{"compound": "CsCl-type LuPd", "space_group": "Pm-3m, no. 221", "method": "r2SCAN+D3", "net magnetization [μB/atom]": 0.00}